First-principles data

Formula; Space group; Case; Theory; Remark; Result
orthorhombic strontium hafnium oxide; Pnma; point defect V_Sr, under the most favorable growth conditions for the defect; r²SCAN with HSE06 band edges; -; "energy of formation for net charge +2 with the electron chemical potential at the VBM 3.09 eV; energy of formation for net charge +1 with the electron chemical potential at the VBM 3.63 eV; energy of formation for net charge -1 with the electron chemical potential at the VBM 4.73 eV; energy of formation for net charge -2 with the electron chemical potential at the VBM 5.82 eV"
cubic carbon; Fd3̄m; V_C-As_C complex; HSE06 hybrid DFT; -; "pair binding energy (Fermi energy at the valence band edge, positive if bound) 4.44 eV; pair binding energy (Fermi energy at mid-gap, positive if bound) 8.46 eV; pair binding energy (Fermi energy at the conduction band edge, positive if bound) 10.39 eV; pair binding energy (neutral pair from neutral constituents, positive if bound) 10.00 eV"
stannite-type copper manganese tin selenide (001) surface; -; terminated by half a layer of Cu over 2 Se, pattern: 1 of 2 that end so, from the bulk band edges; HSE06 hybrid DFT; -; ionization potential 5.39 eV
monoclinic Cu₂CdGeSe₂S₂; C2; point defect F_Se, under the most favorable growth conditions for the defect; r²SCAN with HSE06 band edges; -; formation energy for EF in the middle of the band gap 1.22 eV
cubic Ti₇TaN₈ (100) surface; Fm3̄m; terminated by Ti₄N₄ over Ti₃TaN₄ and, on the other side, terminated by Ti₃TaN₄ over Ti₄N₄; r2SCAN meta-GGA; -; "mean surface energy γ 1.50 J/m2; mean surface stress (fxx + fyy)/2 (tension positive) 4.0 N/m"
Nb₂CS MAX phase; -; Sn at infinite dilution; r2SCAN meta-GGA; "it replaces S; with a chemical potential of -2.07 eV for the replaced atom"; E_sol relative to the pure solute element 1.30 eV
L21 Co₂HfAl (100) surface; -; terminated by half a layer of Co over HfAl; r2SCAN meta-GGA; -; surface energy σ 2.78 J/m2
HfTeSe; P3m1; -; HSE06 hybrid DFT; -; theoretical monolayer energy gap 0.46 eV
La4SiAs2; I-42d; (110) surface, ending in Si over LaAs and, on the other side, ending in LaAs over 2 La; r²SCAN+rVV10; -; "mean surface energy γ 1.17 J/m2; mean surface stress (fxx + fyy)/2 (tension positive) 0.1 N/m"
rhombohedral TlLuTe₂; R3̄m; point defect F_Te; r²SCAN+rVV10 with HSE06 band edges; -; "trap level Et − Ev (1+/0) 0.53 eV; trap depth Ec − Et (1+/0) 0.43 eV"
ullmannite-type IrSbS; -; sulfur vacancy (V_S) diffusion, ion charge: -2, path: the easiest; HSE06 on a learned potential's paths; -; migration energy ΔEm 3.47 eV
beta-AgVO3; Cm; Mo on V's site, site 2a at 0.42 0 0.64; HSE06 hybrid DFT; further charges may be stable; "trap level Et − Ev (1+/0) 1.96 eV; trap depth Ec − Et (1+/0) 0.89 eV"
monoclinic hafnium zirconate; Pc; point defect V_Hf, modeled as an ordered alloy; PBE0; "the host may rearrange around v_Hf(-1); v_Hf can rearrange into a lower defect"; trap level Et − Ev (1-/2-) 2.27 eV
orthorhombic ThP₂ (001) surface; Pnma; terminated by ThP over P; r2SCAN meta-GGA; -; surface energy σ 0.98 J/m2
Zr5C4; R-3m; (10-11) surface, ending in Zr over C, Zr, C, Zr, Zr, C and C; r2SCAN meta-GGA; -; E_vac − EF 3.40 eV
Rb2Pb4O7; P-1; (001) surface, ending in 2 O over Pb2O; r2SCAN meta-GGA; -; surface energy σ 0.56 J/m2